[DFT-HSE06] zinc-blende CuI: calculated E_g = 2.71 eV [experiment: band gap = 3.06 eV (sphalerite, 298 K)]
[DFT-r2SCAN] InRhTe2 (indium rhodium telluride) (P-3m1, No. 164): r2SCAN resistivity of a square wire of width 8 nm at 300 K = 59.4 μΩ-cm
[DFT-r2SCAN] NaCaBO3 (P213, No. 198): ε_∞ = 2.36, frequency of the lowest-lying optical mode = 77 cm^-1, highest phonon frequency at Γ with the non-analytical term correction = 1306 cm^-1, inverse effective dielectric constant (1/ε_∞ − 1/ε_0) = 0.284
[perturbation theory (r²SCAN)] Li4MgSeS2 (R3m), temperature: 300, bands: hse06, carriers: holes, doping: 19: ε_∞ used in AMSET = 4.2